DFT results

the gas-phase dissociation ZnCl(StBu) → Zn(StBu) + Cl / PBE0-D3(BJ)//ωB97X-D3(BJ) (remark: not checked against measurements) / BDE(0 K): 4.44 eV